First-principles data

## Si0.87Sr0.13O0.46N0.94 glass
DFT-r2SCAN results
remark: a learned potential made the glass
static dielectric constant: 8.64